First-principles data

HSE06 run on Ba2Sr2Au4As3P (C2) finished: atomic volume = 26 Å^3/atom
HSE06+D3(BJ) run on Sb4S3Te3 (P2/m), sheet, 3 layers (remark: doubtful: the cells may differ in a second way, such as a distortion that only some of them made, so their differences needn't come from the stated change) finished: electron affinity = 4.8 eV
rev-vdW-DF2 run on monoclinic strontium sulfide SrS2 (C2/c), Cl at the S position (Cl_S), sublattice concentration 1/16 (remark: doubtful) finished: total magnetization of the cell = 0.333 Bohr magnetons, maximum local spin moment = 0.086 Bohr magnetons
vdW-DF3-opt2 run on tetragonal gallium aluminum arsenide GaAl4As5 (I-4m2), (100)-oriented surface, 4.0 Å slab finished: E_vac − E_VBM = 5.7 eV
HSE06 run on Ac4CoCl5 (Immm), (100) surface, 4.0 Å film finished: theoretical band-gap energy = 0.2 eV
optB88-vdW run on tetragonal intermetallic SrCo2Ga2 (P4/nmm) finished: average DOS within approximately ±0.2 eV of the Fermi level = 0.633 states/eV per atom
r2SCAN run on Ru2IrCo2 (R3m) (remark: doubtful) finished: E_form = 0.2 eV atom⁻¹
r2SCAN run on orthorhombic intermetallic Ti3Ga5 (Pmmm) finished: average DOS within approximately ±0.4 eV of the Fermi level = 0.475 states/eV per atom
SCAN+rVV10 run on zinc-blende MgSe (F-43m), Cr at the Mg position (Cr_Mg), 3.7% Cr doping finished: total magnetization of the cell = 4 Bohr magnetons, maximum local spin moment = 3.765 Bohr magnetons
PBEsol+SOC run on Mg4Ce2PtCu (Pm) finished: maximum local spin moment = 0.671 Bohr magnetons, maximum absolute m_orb over all atomic sites = 0.747 Bohr magnetons
PBEsol run on tetragonal strontium nickel tantalum oxide Sr2NiTaO6 (I4/m) finished: average DOS within approximately ±0.4 eV of the Fermi level = 0.182 states/eV per atom, electron spin polarization in an energy window around E_F = 79.11 %, maximum local spin moment = 0.813 Bohr magnetons
PBEsol run on Sr2RuH6 (Fm-3m), (110) surface, 10.6 Å film finished: specific surface energy = 0.8 J m-2